Computed values

HSE06 on r2SCAN geometries predicts that a Zn atom (bonded to 4 O at 1.91 to 2.32 Å) in InGaZnO₄ (amorphous, low density, 4.75 g/cm³) (defect-free, quenched sample 3) (remark: such values missed their lab check; a learned potential made the glass) has a ⁶⁷Zn C_Q of 35.5 MHz.